Computed values

| Compound | Symmetry | System | Functional | Remark | Result |
|---|---|---|---|---|---|
| gaseous POF3⁺ | - | doublet, cation of: phosphoryl fluoride | ωB97X-D3(BJ) | - | ZPE 0.373 eV; lowest harmonic frequency 131 cm-1; highest harmonic vibrational frequency 1171 cm-1 |
| a-TiO₂ with a surface OH coverage of 4.1 per nm² | - | reaction O-H* + HfCl4 → O-HfCl3* + HCl at a full inhibitor layer of 3-hexyne (bound by hexyne + H* → C6H11*; 2.7 per nm²), A = 1.46 nm², P = 10 Pa | transition-state theory on r2SCAN+rVV10 | not checked against measurements; a higher saddle may lie on the way; an unconfirmed saddle; one patch of a glass that a learned potential made; the rate leaves out the wait in a deeper state, so may be far too fast; with estimated vibrations | Arrhenius activation energy for reaction from the adsorbed state (250 °C) 0.94 eV; log10(A / s⁻¹) for the reaction from the adsorbed state at 250 °C 13.1; log10 of the first-order rate constant for reaction of the adsorbed species, in s⁻¹, at 250 °C 4.0; log10 of the backward rate constant (s⁻¹) at 250 °C 12.7; base-10 logarithm of the reactive sticking coefficient, 250 °C 0.0 |
| Ta replacing Co at the Σ11 (113)[1-10] STGB in fluorite-structure CoSi₂ | - | substitutional at the most open Co site, one solute per 0.94 nm² | r²SCAN | not checked against measurements | segregation energy relative to a substitutional site in bulk CoSi₂ (negative = favorable segregation) -1.72 eV |
| Se-substitutional H in freestanding ML 2H-MoSe₂ | - | - | HSE06 | not checked against measurements | E_f(q = 0), H₂ gas and solid Se references 2.37 eV |
| gaseous BCl3(NMe3) | - | name: trichloro(trimethylamine)boron | ωB97M-V without VV10//ωB97X-D3(BJ) | - | permanent electric dipole moment 6.58 D |
| gas-phase electron-impact dissociative ionization e + CBr₂I → CBrI⁺ + Br + 2e | - | - | PBE0-D3(BJ)//ωB97X-D3(BJ) | not checked against measurements | minimum energy thermochemically required for the reaction at 0 K 10.89 eV |
| a-In–Ga–Zn–O with cation ratio In:Ga:Zn = 2:1:3 | - | Zn atom (bonded to 4 O; 2.81 Å from the defect) at interstitial H (charge -1; as a hydroxyl; nearest metals Zn at 2.4 Å, Zn at 2.6 Å, In at 2.7 Å, In at 2.7 Å and Zn at 2.8 Å) | HSE06 on r2SCAN geometries | such values missed their lab check; a learned potential made the glass; it may ionize in a larger cell; metals trap two of the electrons, and in HSE06 such forms are almost never as stable as charge +1; includes a lasting rearrangement of the glass; the sign means little, as η is near 1 | ⁶⁷Zn C_Q -17.8 MHz |
| R-type BN bilayer whose stacking order changes from Ab Bc to Ab Ca as one layer slides over the other | - | under -4% biaxial strain, stacking listed bottom to top, anions in uppercase | r2SCAN+rVV10 | not checked against measurements | in-plane lattice constant held at that of the equally strained single layer 2.398 angstrom; shift in the vacuum electrostatic potential step, Δ(V_above − V_below) -189.4 mV; out-of-plane 2D switchable polarisation (magnitude of ΔP_z/2) 0.838 pC/m; interlayer BE 20.95 meV/Å^2; interlayer sliding barrier 3.83 meV per unit cell; sliding energy barrier per unit area 0.770 meV/Å^2 |
| wurtzite Al0.67Sc0.33N with La on 16.7% of the cation sites | - | (0001) film at -1% biaxial strain, one quasi-random Al24Sc16La8N48 cell, uniform polarization reversal through the layered hexagonal structure | GGA-PBEsol | the same calculation in r2SCAN+rVV10 missed its lab check; real films switch at far lower fields | ideal coercive field from the steepest point of the switching energy profile, forward 26.8 MV/cm; intrinsic E_c from the steepest slope of the path (backward) 26.3 MV/cm |
| SiMe3(NEt2) adsorbed on bare Ru(0001) | - | coverage 0.99 per nm², intact | r2SCAN+rVV10 | - | substrate deformation energy E_def,sub 0.10 eV; energy cost of distorting the adsorbate from its free geometry to its adsorbed geometry 0.43 eV; adsorbate-surface interaction energy relative to the deformed fragments -1.86 eV; E_c^nl contribution to E_ads -0.95 eV |
| gas-phase reaction MoO2Br2 + Si(OH)(OSiH3)3 → MoO2(OH)Br + SiBr(OSiH3)3 | - | second reactant: a molecular model of a lone silanol; surface modeled: silica | ωB97X-D3(BJ) | - | distance between the Mo and Br atoms of the reacting bond in the first reactant 2.38 angstrom; Mayer bond order of the first reactant's reacting molybdenum–bromine bond 1.03; Hirshfeld partial charge on the Mo atom of the first reactant 0.83 e; r(Si-O) for the reacting bond of reactant 2 1.63 angstrom; MBO(Si–O) for the reacting bond in the second reactant 1.34; Hirshfeld charge q(Si) at the reaction centre of the second reactant 0.61 e |
| Ti_Al in the TiN(001)/a-Al₂O₃/TiN(001) stack | - | at interface 1, 2.0 Å from the electrode's outer plane, bonded to 4 O, 8.6×10¹³ per cm² | GGA-PBEsol | one site in one model; the defect moves or rebonds away from this site; includes a wider rearrangement of the stack; not checked against measurements | formation energy at the electrode's Fermi level (against hcp Ti and fcc Al) 0.06 eV |
| the gas-phase dissociative ionization e⁻ + ReI3 → ReI2⁺ + I + 2 e⁻ | - | - | ωB97M-V//ωB97X-D3(BJ) | not checked against measurements | minimum energy thermochemically required for the reaction at 0 K 10.51 eV |
| otherwise H-covered Si(110) | - | reaction Ge2H5* → GeH* + GeH4(g) (elimination from an adsorbed fragment; the group's GeH3 leaves with one of its own H atoms) at two bonded surface atoms (Ge-Ge2H5 and Ge-H), 1.25 nm² cell | HSE06-D3(BJ)//r2SCAN+rVV10 | not checked against measurements; the products lie above the transition state; the saddle covers only part of the step | forward reaction barrier, E_a,fwd 1.45 eV; effective energy barrier including the desorption step (largest climb from any state to any later state) 1.64 eV |
| zinc-blende gallium(III) phosphide | - | As incorporated on the Ga sublattice (AsGa) | HSE06 | - | free-to-bound emission linewidth at room temperature (hole capture in charge state 0) 0.28 eV |
| CdF₂(111) | - | reaction Cd(CH3)2* → Cd vacancy + Cd(CH3)2(g) at a top Cd atom (originally bonded to 7 F), cell area 1.50 nm² | rev-vdW-DF2//r2SCAN+rVV10 | not checked against measurements; a state may be metastable | energy change on desorption of the etch product 0.62 eV |
| amorphous Al2O3 between W(110) electrodes with 6.2 more O per nm² | - | model's only W atom bonded to nine W and two O in the electrode in a stack | PBEsol on r2SCAN geometries | atoms' shifts narrowly missed their lab check; one small model of the interface; the stack has a lower, rebuilt form | W 4f ΔBE (initial state, ref. mean line inside the electrode) 0.21 eV |
| gas-phase dissociative electron attachment e⁻ + GeCl3(SMe) → GeCl2(SMe)⁻ + Cl | - | - | r2SCAN-D4//ωB97X-D3(BJ) | not checked against measurements | minimum energy thermochemically required for the reaction at 0 K 0.48 eV |
| m-zirconium oxide | - | Ru incorporated on the Zr sublattice (RuZr), net magnetization 2 μB (q = +2), 3 μB (q = +1) | r²SCAN | the spin is unsure; a lower electronic state was found; the carrier changes its orbital on the way; from an extrapolated curve; such barriers missed their lab check, and real ones can be far lower | Marcus activation energy for electron capture by the defect in charge state +2 1.62 eV |
| antiperovskite CInTi₃ | Pm-3m | crystal structure from r2SCAN | r²SCAN | - | product of bulk resistivity and electron mean free path, ρ₀λ, for constant mean free path 16.6 ×10⁻¹⁶ Ω m² |
| fluorosilicate glass (SiOF) with 7% F (modelled as Si36F8O68) | - | reaction Si-F + NH3 → Si-NH2 + HF of one molecule with one Si-F bond, at one 1.58 Å bond picked as typical, with the attacked Si bonded to F at 1.58, O at 1.60, O at 1.61 and O at 1.61 Å, and the leaving F to 1 Si | r2SCAN on r2SCAN+rVV10 geometries | barely checked against measurements; the glass is a bond-switching model; probably about 0.2 eV too low, to judge by coupled cluster on molecules | E(TS) − E(free molecule) − E(empty glass) 1.08 eV; E_a (from the molecule's lowest state next to the bond) 1.24 eV |
| the gas-phase dissociative electron attachment e⁻ + YBr2(NH2) → YBr(NH2) + Br⁻ | - | - | PBE0-D3(BJ)//ωB97X-D3(BJ) | not checked against measurements | minimum energy thermochemically required for the reaction at 0 K 1.44 eV |
| clean Cu(111) surface after addition of 9.1 Br/nm² | - | recoil ejection of Br from the surface, Br recoil perpendicular to and away from the surface, outermost site, 1 Br–Cu surface bond, cell area 0.66 nm², 0 K | r2SCAN molecular dynamics | not checked against measurements | residual outward E_k of escaped Br (est., E_recoil = 2.922 eV) 0.05 eV; residual outward E_k of escaped Br (est., E_recoil = 3.59 eV) 0.90 eV |
| wurtzite AlN | P63mc | Bi on Al's site, charge +2, no free-carrier scattering, 1e20 defects/cm³, averaged over directions | PBEsol (partly with r2SCAN force constants) + T-matrix and Boltzmann transport | the same calculation in r2SCAN missed its lab check on dopants that give free carriers; from a small supercell, whose images affect the defect strongly | κ_lat at room temperature with the defects modeled as pure mass disorder 109 W m⁻¹ K⁻¹ |
| Co | P63/mmc | O trapped at a vacancy, ferromagnetic, vacancies in equilibrium, under 1 bar of O2, if no compound forms | r2SCAN on rescaled RPBE geometries | not checked against measurements; this functional tends to overestimate metals' moments | common logarithm of the equilibrium O-to-host atom ratio in solid solution at 100 °C -8.8; common logarithm of the equilibrium O-to-host atom ratio in solid solution at 400 °C -6.5; common logarithm of the equilibrium O-to-host atom ratio in solid solution at 800 °C -5.4 |
| Ti(CH₃)(NH₂)Cl₃(a) → Ti(CH₃)Cl₃(a) + NH₂(a), TiN(100), N/Ti termination | - | - | harmonic transition-state theory on r2SCAN+rVV10//rev-vdW-DF2 | the same calculation in rev-vdW-DF2 missed its lab check on barriers | log10 of the forward rate constant in s⁻¹ at 200 °C -0.7; log10 of the forward rate constant in s⁻¹ at 300 °C 1.6; log10 of the forward rate constant in s⁻¹ at 400 °C 3.2; base-10 logarithm of the per-site reverse rate constant in s⁻¹ at 300 °C and unit coverages 3.0 |
| reactant complex of the gas-phase reaction Ru(tmm)(CO)2 + Si(OOH)(OSiH3)3 → RuH(OOSi(OSiH3)3)(tmm)(CO)2 | - | singlet; second reactant: a molecular model of a hydroperoxide; surface modeled: silica; tmm: trimethylenemethane | PW6B95-D3(BJ)//ωB97X-D3(BJ) | not checked against measurements | enthalpy at 298 K with respect to the infinitely separated reactants -129.3 kJ mol⁻¹ |
| germanium (100) surface, initially bare with p(2×2) buckled dimers, with 1.6 × 10¹⁴ Br atoms/cm² adsorbed | - | reaction Br(g) → Br(surface), cell area 1.28 nm² | HSE06//r2SCAN+rVV10 | r2SCAN+rVV10 missed its lab check on metals | mean differential reaction energy over the range from zero to this coverage -2.98 eV |
| the product complex of the gas-phase silylation RhCl3 + SiH4 → Rh(SiH3)Cl2 + HCl | - | singlet | ωB97X-D3(BJ) | - | Hirshfeld fragment charge (first reactant) -0.13 e |
| gaseous TaO | - | name: tantalum monoxide | binary-encounter-Bethe (BEB) theory on Hartree-Fock orbitals with an ωB97M-V threshold | not checked against measurements; Hartree-Fock's electronic state may differ from DFT's | Maxwellian-averaged ionization rate coefficient at an electron temperature of 2 eV 6.4e-16 m³/s; Maxwellian-averaged ionization rate coefficient at an electron temperature of 3 eV 3.5e-15 m³/s; Maxwellian-averaged ionization rate coefficient at an electron temperature of 5 eV 1.6e-14 m³/s; Maxwellian-averaged ionization rate coefficient at an electron temperature of 10 eV 6.2e-14 m³/s |
| a-InGaO (In:Ga = 1:1) | - | O atom (bonded to 1 In and 2 Ga at 1.83 to 2.27 Å), sample 2, generated by quenching, no defect introduced | LAK on r2SCAN geometries | such values missed their lab check; a learned potential made the glass | C_Q (e²qQ/h) of ¹⁷O 3.87 MHz |
| the gas-phase dissociation Nb(OH)3⁺ → Nb(OH)2⁺ + OH | - | - | ωB97M-V//ωB97X-D3(BJ) | not checked against measurements | dissociation energy at 0 K 5.15 eV |